Computed values

With DFT-PBEsol, we obtain for Li2KInCl6 (space group R-3) (remark: doubtful) a hole conductivity effective mass (directional harmonic mean) of 1.579 m0.
With r²SCAN+SOC, we obtain for B2H6Ra (space group R3m) a hole conductivity effective mass (directional harmonic mean) of 1.237 m0.
With N12, we obtain for CsSe2Y (space group R3m) a hole conductivity effective mass (directional harmonic mean) of 0.530 m0.
With r²SCAN+SOC, we obtain for Br6CaIn2Pb (space group R3) a hole conductivity effective mass (directional harmonic mean) of 2.526 m0.
Calculations on Ca4SeTe3 (space group Cmmm) with DFT-r2SCAN yield a hole conductivity effective mass (directional harmonic mean) of 0.395 m0, a Hill shear modulus of 28.27 GPa, a modulus of elasticity (Hill average) of 69.40 GPa, a Poisson's ratio (Hill) of 0.228 and a polycrystalline longitudinal elastic wave velocity vl of 4.386 km/s.
With DFT-r2SCAN, we obtain for AgCsF6FrGa (space group F-43m) (remark: doubtful) a hole conductivity effective mass (directional harmonic mean) of 2.442 m0.
Calculations on CsPbO6I (space group P312) with PBEsol+D3 (remark: doubtful) yield a hole conductivity effective mass (directional harmonic mean) of 4.435 m0.
Calculations on Mg3Se7Zn4 (space group R3) with DFT-r2SCAN yield a hole conductivity effective mass (directional harmonic mean) of 0.399 m0.